[HSE06 on r2SCAN geometries] amorphous InGaZnO4 (cooled at 270 K/ps), O atom (bonded to 1 Ga and 2 Zn; to 1 Ga and 3 Zn without the defect; 2.23 Å from the defect) at interstitial H (charge +1; as a hydroxyl; nearest metals Ga at 2.4 Å, Zn at 2.5 Å, Zn at 2.6 Å, In at 2.9 Å and Zn at 2.9 Å) (remark: such values missed their lab check; a learned potential made the glass; includes a lasting rearrangement of the glass): quadrupole coupling C_Q of ¹⁷O = 4.39 MHz
[RPBE on rescaled r2SCAN geometries] Al (space group Fm-3m), free-standing 1.79 nm thick (100) film, 9 atomic layers (remark: this method missed its lab check on elements' work functions): work function = 4.17 eV
[PBEsol ΔSCF on r2SCAN+rVV10 geometries] bare (-111) surface of monoclinic HfO2, F atom (in F5Mo; bonded to Mo, and to Hf of the surface; one of 2 alike) of the adsorbed product of the step MoF6 → MoF5* + F*, adsorption density 0.76 nm⁻² (remark: not checked against measurements; the product may have lower forms): core-level F 1s binding-energy shift (relative to F bonded to Mo in gaseous MoF6) = -2.89 eV
[B2GP-PLYP-D3(BJ)//ωB97X-D3(BJ)] gas-phase dissociative electron attachment e⁻ + RhCp(CO)(NMe3) → RhCp(CO)⁻ + NMe3 (remark: not checked against measurements): thermochemical threshold energy at 0 K = -0.04 eV
[r2SCAN+rVV10] amorphous Al2O3 surface at a coverage of 7.2 OH per nm², surface O atom (bonded to H and 2 Al; donating an H bond to Cl; 2.4 Å below the adsorbate-free surface's top heavy atom) beside reacted SiMe3Cl (split into C3H9Si (on O) and Cl (with no bond to the surface)), adsorption density 0.90 nm⁻² (remark: one small patch, and a learned potential made the glass; the surface is metastable, as it has a lower form; other products may be lower): bond length O-H = 0.99 Å, shortest bond length O-Al = 1.78 Å, longest bond length O-Al = 1.80 Å, hydrogen-bond length from H to its acceptor (donated to Cl) = 2.04 Å
[r²SCAN] amorphous In-Ga-Zn oxide (In:Ga:Zn = 3:1:1), Ga atom (bonded to 4 O; 3.93 Å from the defect) at an O vacancy holding one H (charge +1; as H on metal; the missing O was bonded to 2 In and 1 Ga; nearest metals Ga at 1.6 Å, In at 2.2 Å, In at 2.6 Å, In at 3.2 Å and In at 3.6 Å) (remark: such values missed their lab check; a learned potential made the glass): quadrupole coupling C_Q of ⁷¹Ga = -18.0 MHz, field-gradient asymmetry η = 0.73
[optB88-vdW//rev-vdW-DF2] H atom transfer from adsorbed SiHBr3 to the Si-terminated TaSi2(10-12) surface, leaving SiBr3* (remark: the same calculation in rev-vdW-DF2 missed its lab check; the saddle is mainly another motion than the bond's breaking): activation barrier from the adsorbed reactant = 0.14 eV, energy of the transition state relative to the gas-phase reactant = -0.48 eV
[RPBE-D3//r2SCAN+rVV10] MeOH adsorbed on Si0.5Ge0.5(100)-(2×1), with one H on each dimer atom, associative (non-dissociative) adsorption at 0.82 nm⁻² (remark: not checked against measurements; one random arrangement of the alloy): adsorption energy (negative if bound) = -0.23 eV
[RPBE//r2SCAN+rVV10] bare Pt(111), inhibitor layer of acetylacetone (enol) (bound by Hacac → C5H7O2* + ½ H2), 1.67 nm² cell (remark: r2SCAN+rVV10 missed its lab check on layers' densities and losses; the first product reacted further): saturation coverage (until sites run out or further molecules gain over 0.9 eV less than the first) = 2.4 molecules per nm²
[r2SCAN+rVV10//rev-vdW-DF2] the reaction AlH2(acac)* → AlH(acac)* + H* on Cu(111), acac: acetylacetonate (remark: this method puts whole depositions too far uphill): reaction energy (each species adsorbed separately) = -0.28 eV
[rev-vdW-DF2] the reaction AlH2(hfac)* → AlH(hfac)* + H* on Rh(111), hfac: hexafluoroacetylacetonate (remark: the barrier may be too low, as DFT didn't follow the whole path): Al-H distance in the transition state (breaking bond) = 2.33 Å, magnitude of the transition state's imaginary frequency (rigid slab) = 365 cm-1, net Bader charge on the adsorbate in the transition state = 0.01 e, zero-point correction to the forward barrier = -0.04 eV
[HSE] alpha-quartz SiO2 (space group P3221), As on O's site, in its lowest form at each charge (remark: the spin is unsure; not checked against measurements): change in formation energy at a hydrostatic volume change of -1.5% (charge +1, Fermi level at the valence band top) = 53 meV, change in formation energy at a hydrostatic volume change of +1.5% (charge +1, Fermi level at the valence band top) = -38 meV, change in formation energy at -2% biaxial strain in the (001) plane (charge +1, Fermi level at the valence band top) = 113 meV, change in formation energy at +2% biaxial strain in the (001) plane (charge +1, Fermi level at the valence band top) = -23 meV, change in formation energy at -1% strain under uniaxial stress along [100] in the most favourable orientation (charge +1, Fermi level at the valence band top) = -18 meV, change in formation energy at +1% strain under uniaxial stress along [100] in the most favourable orientation (charge +1, Fermi level at the valence band top) = -76 meV